r²SCAN+D4 predicts that Pt₃Bi₄Te₂ [C2/m, No. 12] has a calculated density of 11.65 g/cm³, a decomposition energy (negative if stable) of 23 meV per atom and an electronic DOS g(E_F) of 0.40 per eV per atom. r²SCAN predicts that the V_O⁰ defect in CuNb₃O₈ [P2₁/c, No. 14] has a vacancy-induced change in total magnetic moment of 0.00 μ_B.